DFT results

transition-state theory on r2SCAN+rVV10 run on amorphous Al2O3 surface with an OH density of 7.2 nm⁻², Mo(CO)6 adsorbed on a full inhibitor layer of methanethiol (bound by MeSH + OH* → CH3S* + H2O; 4.5 per nm²), less one molecule per cell,, A = 1.11 nm² per cell (remark: not checked against measurements; one patch of a glass that a learned potential made; the slab has a lower form; with estimated vibrations) finished: Arrhenius activation energy of molecular desorption (250 °C) = 0.60 eV, log10 of the prefactor of molecular desorption in s⁻¹ (250 °C) = 16.4, log10 of the rate constant of molecular desorption in s⁻¹ (150 °C) = 9.3, log10 of the rate constant of molecular desorption in s⁻¹ (250 °C) = 10.6, log10 of the rate constant of molecular desorption in s⁻¹ (350 °C) = 11.6